First-principles data

Within DD-PBE0, one F atom replacing one O atom in amorphous In-Zn oxide (In:Zn atomic ratio 1:3) (at an O site originally bonded to Zn at 1.99 Å, Zn at 2.02 Å, In at 2.13 Å, In at 2.30 Å) (remark: a learned potential made the glass; not checked against measurements; one site in one model; includes a lasting rearrangement of the glass) is found to have a reaction energy of filling the O vacancy (negative if favourable) (from ½F2, charge 0 when empty and +1 when filled, Fermi level at the conduction band minimum) of -4.44 eV and a reaction energy of filling the O vacancy (negative if favourable) (from ½F2, charge +2 when empty and +1 when filled, Fermi level at the conduction band minimum) of -4.79 eV.
one F atom replacing one O atom in amorphous Ga-Zn oxide (Ga:Zn atomic ratio 1:2) (mean over sites) was studied in hybrid DFT (HSE06) (remark: a learned potential made the glass; not checked against measurements), where its reaction energy of filling the O vacancy (negative if favourable) (from ½F2, charge 0 when empty and +1 when filled, Fermi level at the conduction band minimum) equals -4.09 eV and its reaction energy of filling the O vacancy (negative if favourable) (from ½F2, charge +2 when empty and +1 when filled, Fermi level at the conduction band minimum) equals -5.05 eV.
Within hybrid DFT (HSE06), one Cl atom replacing one O atom in amorphous In-Ga oxide (In:Ga atomic ratio 1:5) (mean over sites) (remark: a learned potential made the glass; not checked against measurements) is found to have a reaction energy of filling the O vacancy (negative if favourable) (from ½Cl2, charge 0 when empty and +1 when filled, Fermi level at the conduction band minimum) of -1.53 eV.
one F atom replacing one O atom in amorphous Ga-Zn oxide (Ga:Zn atomic ratio 1:1) (at an O site originally bonded to Ga at 1.85 Å, Ga at 1.89 Å, Zn at 2.12 Å, Zn at 2.25 Å) was studied in DFT (r2SCAN) (remark: a learned potential made the glass; not checked against measurements; one site in one model), where its reaction energy of filling the O vacancy (negative if favourable) (from ½F2, charge 0 when empty and +1 when filled, Fermi level at the conduction band minimum) equals -4.46 eV and its reaction energy of filling the O vacancy (negative if favourable) (from ½F2, charge +2 when empty and +1 when filled, Fermi level at the conduction band minimum) equals -4.87 eV.
one N atom replacing one O atom in amorphous In-Ga oxide (In:Ga atomic ratio 1:2) (at an O site originally bonded to Ga at 1.94 Å, Ga at 1.97 Å, In at 2.19 Å) was studied in DD-PBE0 (remark: a learned potential made the glass; not checked against measurements, and a related check on crystals missed; one site in one model), where its reaction energy of filling the O vacancy (negative if favourable) (from ½N2, charge +2 when empty and -1 when filled, Fermi level at the conduction band minimum) equals 0.14 eV.
one F atom replacing one O atom in amorphous Ga-Zn oxide (Ga:Zn atomic ratio 5:1) (mean over 3 sites with 2 Ga + 1 Zn around the replaced O) was studied in hybrid DFT (HSE06) (remark: a learned potential made the glass; not checked against measurements; the sites that gave a value needn't be typical), where its reaction energy of filling the O vacancy (negative if favourable) (from ½F2, charge 0 when empty and +1 when filled, Fermi level at the conduction band minimum) equals -3.38 eV and its reaction energy of filling the O vacancy (negative if favourable) (from ½F2, charge +2 when empty and +1 when filled, Fermi level at the conduction band minimum) equals -4.93 eV.
the chlorine-on-oxygen substitutional defect in Ga₂O₃ (amorphous) (mean over sites) was studied in DD-PBE0 (remark: a learned potential made the glass; not checked against measurements), where its reaction energy of filling the O vacancy (negative if favourable) (from ½Cl2, charge 0 when empty and +1 when filled, Fermi level at the conduction band minimum) equals 0.05 eV.
Within DD-PBE0, fluorine incorporated in place of oxygen in an amorphous oxide of In, Ga and Zn in the atomic ratio 2:3:1 (at an O site originally bonded to Ga at 1.91 Å, Zn at 1.95 Å, Zn at 1.98 Å, In at 2.20 Å) (remark: a learned potential made the glass; not checked against measurements; one site in one model; a lower form of another sort isn't counted) is found to have a reaction energy of filling the O vacancy (negative if favourable) (from ½F2, charge 0 when empty and +1 when filled, Fermi level at the conduction band minimum) of -3.56 eV and a reaction energy of filling the O vacancy (negative if favourable) (from ½F2, charge +2 when empty and +1 when filled, Fermi level at the conduction band minimum) of -5.46 eV.